GGA-PBEsol predicts that Ca3PbS (space group Pm-3m) (at 1 GPa) has a cell volume per atom of 28.6 Å3/atom. MEAM (force field) gives MnFe7 (space group P2/m, #10) (biaxial ε∥ = +2%, (001) plane) a cell volume per atom of 12.1 Å3/atom. GLLB-SC gives Pb2AlBiO6 (space group Fm-3m, #225) (external pressure of 12 GPa) (remark: doubtful: the differences between the cells may be largely numerical noise or rounding) a conduction-band effective mass of 0.35 m_0. GGA-PBEsol predicts that a two-dimensional structure of CoC2N2S2 has a calculated energy band gap of 0.00 eV. GW (G0W0@PBE) gives ordered Sn0.5Si0.5 (space group F-43m, #216) a calculated Eg^dir of 1.258 eV. PET-OMAD-S (machine-learned potential) predicts that NbGaC2 (space group P-3m1, #164) has a K0 of 173 GPa. MS2 gives Lu2YSc3O9 (space group P3m1, #156) a hole eff. mass (directional harmonic avg.) of 1.024 m_0. Tersoff (force field) predicts that Ge2Si (space group I-4m2) (+1% biaxial strain in the (110) plane) has an E_strain of 2.044 meV atom⁻¹ and a half-trace of the in-plane stress tensor (compression negative) of 1.491 GPa.